{"formula": "amorphous In-Ga-Zn-O (In:Ga:Zn = 5:1:6)", "case": "O atom (of those within 4 Å) whose 1s level changes most at an O vacancy holding one H (charge -1; with two electrons trapped on metals)", "xc": "LAK ΔSCF on r²SCAN geometries", "remark": "not checked against measurements; a learned potential made the glass; most sites may ionize in a larger cell; some sites aren't minima in HSE06; some sites include a lasting rearrangement of the glass; most sites are probably less stable than at charge +1", "site-to-site variation (1σ) in the O 1s core-level shift across 28 sites [eV]": 0.56}
{"formula": "aqueous species Cu(HO2)(H2O)5²⁺", "case": "octahedral, triplet, ligand bound by 1 OH, protonated at coordinated O; ligand, in any protonation state: peroxide", "xc": "B3LYP-D4/C-PCM with no outer waters", "remark": "a ligand is largely a radical, so the oxidation state is only formal", "largest harmonic wavenumber [cm⁻¹]": 3833}
{"formula": "oxygen vacancy in 1:3:2 amorphous In-Ga-Zn oxide (In:Ga:Zn cation ratio)", "case": "O coordination 2 Ga + 1 Zn, mean of 6 sites", "xc": "HSE06", "remark": "a learned potential made the glass; not checked against measurements; the RPA puts such levels lower in energy", "trap depth Ec − Et (2+/0) [eV]": 0.43}
{"formula": "aqueous cleavage of the Si-As bond of SiH2(OH)-AsH2 (a cluster model of arsenic-doped silicon) by F⁻ with NH4⁺", "case": "associative mechanism, 3 additional explicit waters, preformed etchant complex at 1 mol/L", "xc": "LC-ωPBE-D3(BJ)/SMD//B3LYP-D4", "remark": "this method missed its lab check", "relative Gibbs energy of the post-reaction complex (25 °C, separated reactants as zero) [kJ mol⁻¹]": -31.2}
{"formula": "OH adsorbed on Ru/Si-terminated CsCl-type RuSi(110) precovered with 12.3 Si per nm²", "case": "0.97 nm² cell", "xc": "RPBE//rev-vdW-DF2", "remark": "the same calculation in rev-vdW-DF2 missed its lab check on clean surfaces", "reaction energy of formation from gaseous H2O and gaseous H2 [eV]": -0.50, "ΔE_ads relative to the clean surface (positive = weaker adsorption) [eV]": -0.36}
{"formula": "the reaction Ru(acac)3* → Ru(CH3C(O)CC(CH3)O)(acac)2* + H* on Al-terminated RuAl(100) precovered with 2.5 CH3 per nm²", "case": "1.61 nm² cell, acac: acetylacetonate", "xc": "optB88-vdW//rev-vdW-DF2", "remark": "the same calculation in rev-vdW-DF2 missed its lab check on clean surfaces' barriers; any barrier to entering the layer is left out", "transition-state energy relative to the gas-phase reactant [eV]": -1.91}
{"formula": "H-covered GaN(000-1) surface", "case": "reaction InCH3(g) + H* → InH(CH3)* (insertion in a surface bond) at a surface N atom, H-covered to 0.75 monolayer, 1.05 nm² periodic surface cell", "xc": "rev-vdW-DF2//r²SCAN+rVV10", "remark": "not checked against measurements", "adsorption energy of the reactant before it reacts (negative values mean binding) [eV]": -1.07, "product energy referenced to the separated reactants [eV]": -0.64}
{"formula": "reactant complex of the gas-phase abstraction Rh(EtCp)(cod) + OH → Rh(cyclo[C(CH2CH2)CHCHCHCH])(cod) + H2O", "case": "doublet; cod: 1,5-cyclooctadiene", "xc": "PBE0-D3(BJ)//ωB97X-D3(BJ)", "remark": "not checked against measurements", "enthalpy at 298 K with respect to the infinitely separated reactants [kJ mol⁻¹]": -61.5}
{"formula": "Zr2Al2O7 (amorphous)", "case": "reaction Zr-O + HBr → Zr-Br + H-O of one molecule with one Zr-O bond, a single representative Zr–O bond, 2.19 Å, whose attacked Zr has 7 O nearest neighbours and whose leaving O has 1 Al and 3 Zr at angles of 101°, 105° and 114° to it, with the molecule next to the bond prior to reaction", "xc": "r²SCAN+rVV10", "remark": "a learned potential made the glass; other bonds change too", "distance of the departing oxygen atom from the attacked zirconium atom [Å]": 2.16, "Zr–Br_mol distance at the attacked Zr [Å]": 2.87, "r(Br_mol···H_transferred) [Å]": 1.48, "O···H distance (leaving atom to transferred atom) [Å]": 2.82}
{"formula": "polar o-phase (Pca21) Hf0.5Zr0.5O2 (111) layer between two grounded Pt (111) contacts", "case": "6 cation planes thick, ordered alloy, fcc Pt strained to fit the film, abrupt single-domain model, polarization counted from cubic fluorite, with 1 O removed for each outermost cation at its top interface", "xc": "TASK on r²SCAN+rVV10 geometries", "remark": "not checked against measurements; an electrode reconstructed", "ΦBn(P↑) − ΦBn(P↓), averaged over both interfaces [eV]": -0.34}
{"formula": "m-hafnia", "case": "Lu–Y complex (Lu_{Hf}–Y_{Hf}), lowest formation energy configuration for each q", "xc": "HSE06", "remark": "the pair may not be bound; its two charges lie on unlike sites or axes; not checked against measurements", "CTL (0/-2) referenced to the valence band edge, cell volume changed hydrostatically by -1.5% [eV]": 1.149, "CTL (0/-2) referenced to the valence band edge, cell volume changed hydrostatically by +1.5% [eV]": 1.111, "(0/-2) charge transition level above the VBM at -2% biaxial strain in the (001) plane [eV]": 1.187, "(0/-2) charge transition level above the VBM at +2% biaxial strain in the (001) plane [eV]": 1.137, "(0/-2) charge transition level above the VBM at -1% strain under uniaxial stress along [100] [eV]": 1.144, "(0/-2) charge transition level above the VBM at +1% strain under uniaxial stress along [100] [eV]": 1.114}
{"formula": "reaction in water in which H2O2, acting with the F⁻ anion, oxidizes the Ge–Si bond of GeH(SiH3)2-SiH3 (a molecular model of SiGe)", "case": "3 further explicit waters, etchant at 1 mol/L, its parts already together, a second alternative to the lowest path found, multistep oxidation", "xc": "ωB97M-V/C-PCM//B3LYP-D4", "remark": "this method missed its lab check; ωB97M-V's barriers for Ge and SiGe are far above those from measured etch rates", "largest free energy barrier at 25 °C measured from the reactants or any preceding minimum [kJ mol⁻¹]": 88.9}
{"formula": "zinc-blende boron phosphide", "sg": "#216", "case": "Ta at an interstitial site, net charge +1 per defect, number density 1 x 10^20/cm^3, scattering by free charge carriers excluded", "xc": "HSE06 (partly with r²SCAN force constants) + T-matrix and Boltzmann transport", "remark": "the same calculation in r2SCAN missed its lab check on dopants that give free carriers; from a small supercell, whose images affect the defect strongly", "mean phonon-defect scattering rate τ⁻¹ at a frequency of 1.5 THz [ns⁻¹]": 2.8, "mean phonon-defect scattering rate τ⁻¹ at a frequency of 2 THz [ns⁻¹]": 12, "mean phonon-defect scattering rate τ⁻¹ at a frequency of 3 THz [ns⁻¹]": 320, "mean phonon-defect scattering rate τ⁻¹ at a frequency of 4 THz [ns⁻¹]": 500, "mean phonon-defect scattering rate τ⁻¹ at a frequency of 6 THz [ns⁻¹]": 230, "mean phonon-defect scattering rate τ⁻¹ at a frequency of 8 THz [ns⁻¹]": 260}
{"formula": "hexagonal lanthana", "sg": "#164", "case": "N–Si complex (N_{O}–Si_{La}), charge +2, at a 4-fold site of O, C1 symmetry, local vibrational mode: the 2nd highest of 5, shared by the defect's N and Si", "xc": "r²SCAN", "tilt of the defect N atom's oscillation direction away from the c-axis [degrees]": 49}
{"formula": "TaF5 adsorbed on TiN(111) with a full monolayer of NH at the next N lattice sites", "case": "adsorbed as the whole molecule, 1.08 per square nanometre", "xc": "r²SCAN+rVV10", "remark": "an idealized termination", "deformation energy of the substrate [eV]": 1.19, "adsorbate preparation energy [eV]": 1.25, "interaction energy of the deformed adsorbate and surface [eV]": -3.83, "nonlocal dispersion contribution to the adsorption energy [eV]": -0.40, "ΔZPE of adsorption [eV]": 0.01, "ω_max of the adsorbate (harmonic) [cm⁻¹]": 691}
{"formula": "HfZrO4 (HZO)", "sg": "#7", "case": "S-for-O substitution, O site, CN = 2 Hf + 1 Zr, ⟨d⟩ = 2.11 Å, M = 0 μB (q = +2) and 1 μB (q = +1), metastable geometry for q = +1", "xc": "DD-r²SCAN + one-dimensional multiphonon theory with HSE06 coupling", "remark": "a lower electronic state was found; one charge is never the lowest (negative U); the carrier changes its orbital on the way; one vibration describes it poorly; the host also self-traps holes; such values missed their lab check badly, and real capture can be far faster", "direct multiphonon hole capture cross-section at room temperature, charge state +1 [cm²]": 1.1e-16}
{"formula": "Al(CH3)/Ir(100)", "case": "surface cell area 1.19 nm²", "xc": "rev-vdW-DF2", "remark": "a forced packing, past saturation", "work function Φ at 10.9 nm⁻² [eV]": 4.86, "q_Bader per adsorbate (average, 10.9 nm⁻²) [e]": 1.38, "work function Φ at 11.8 nm⁻² [eV]": 4.81, "q_Bader per adsorbate (average, 11.8 nm⁻²) [e]": 1.40, "work function Φ at 13.4 nm⁻² [eV]": 4.47, "q_Bader per adsorbate (average, 13.4 nm⁻²) [e]": 1.40}
{"formula": "intermediate that forms as NH3 cleaves the Ga–O bond of an aqueous Ga(OH)2(H2O)-OGa(OH)2(H2O) cluster representing Ga2O3", "case": "3 further explicit waters, etchant at 1 mol/L, a path on which the metal first binds the new group; at this point: with the bond whole and a new group other than water on the metal", "xc": "ωB97M-V/SMD//B3LYP-D4", "Wiberg bond order between the central Ga and the leaving O": 0.47, "bond order (Wiberg) of the new Ga–N linkage": 0.40}
{"formula": "Si(NH2)3-NH2 + H2O reaction in aqueous solution (Si–N cleavage, silicon nitride cluster model)", "case": "microsolvated by 6 additional waters, in pure water, associative channel", "xc": "ωB97M-V/SMD//B3LYP-D4", "remark": "this method missed its lab check", "ΔE_elec of the reactant complex vs. separated reactants [kJ mol⁻¹]": -50.5, "relative electronic energy of TS1 (Si–O bond forming, separated reactants = 0) [kJ mol⁻¹]": 21.0, "electronic energy of intermediate 1 (adduct) referenced to the infinitely separated reactants [kJ mol⁻¹]": -79.8, "electronic energy of the second reaction intermediate (adduct) measured from the reactants at infinite separation [kJ mol⁻¹]": -79.2, "electronic energy ΔE of the second TS (rupture of the Si–N bond) measured from the separated reactants [kJ mol⁻¹]": -63.8, "Eel(product complex) − Eel(separated reactants) [kJ mol⁻¹]": -129.4}
{"formula": "ZrSiO4", "sg": "I41/amd", "case": "interstitial H next to interstitial H, charge -1, spin 1/2, about C1 symmetry, nucleus: O with 1 Si at 1.61 Å and 2 Zr at 2.18 to 2.19 Å, 2.19 Å from the atom with the most spin", "xc": "HSE06", "remark": "this charge is never the stable one", "¹⁷O A-tensor eigenvalue of smallest magnitude [MHz]": 1.50, "¹⁷O HFC principal value Aii (second largest in magnitude) [MHz]": 5.95, "¹⁷O A-tensor eigenvalue of largest magnitude [MHz]": 6.34, "core contribution to the ¹⁷O Fermi contact term [MHz]": 0.52}
{"formula": "Ti(CH3)Cl3 + SiH2Cl2 → Ti(SiHCl2)(CH3)Cl2 + HCl (silylation, gas phase)", "xc": "transition-state theory with Eckart tunneling on PW6B95-D3(BJ)//ωB97X-D3(BJ)", "remark": "not checked against measurements", "base-10 logarithm of the limiting high-pressure rate constant k∞ in cm³ molecule⁻¹ s⁻¹ at 100 °C": -40.5, "base-10 logarithm of the limiting high-pressure rate constant k∞ in cm³ molecule⁻¹ s⁻¹ at 200 °C": -35.2, "base-10 logarithm of the limiting high-pressure rate constant k∞ in cm³ molecule⁻¹ s⁻¹ at 300 °C": -31.6, "base-10 logarithm of the limiting high-pressure rate constant k∞ in cm³ molecule⁻¹ s⁻¹ at 400 °C": -29.1}
{"formula": "the gas-phase dissociative ionization e⁻ + Cu(hfac)2 → Cu(hfac)⁺ + hfac + 2 e⁻", "case": "hfac: hexafluoroacetylacetonato", "xc": "ωB97M-V//ωB97X-D3(BJ)", "remark": "not checked against measurements", "thermodynamic threshold energy at 0 K [eV]": 12.06}
{"formula": "amorphous Ga-Zn mixed oxide with a molar Ga-to-Zn ratio of 1:1", "case": "O atom (bonded to 2 Ga and 1 Zn; 3.79 Å from the defect) at an O vacancy (charge +2; the missing O was bonded to 2 Ga and 1 Zn; nearest metals Ga at 2.0 Å, Ga at 2.4 Å, Zn at 2.7 Å, Ga at 3.5 Å and Ga at 3.7 Å)", "xc": "r²SCAN", "remark": "such values missed their lab check; a learned potential made the glass", "¹⁷O QCC (C_Q) [MHz]": 6.71, "electric-field-gradient (EFG) asymmetry η": 0.42}
{"formula": "the reaction Ru(acac)2(CO)2* + H* → Ru(acac)(CO)2* + Hacac* on Ru(10-15)", "case": "Hacac: acetylacetone (enol), acac: acetylacetonate", "xc": "RPBE//rev-vdW-DF2", "remark": "this method puts whole depositions too far uphill", "reaction energy with each species adsorbed separately [eV]": -1.82}